First-principles data

PBE gives AgCu<sub>4</sub>As<sub>3</sub>S<sub>4</sub> (Pm) a shortest Ag–neighbor distance in the first coordination shell of 2.445 angstrom and a longest Ag–X distance (X = first-shell neighbor) of 2.774 angstrom.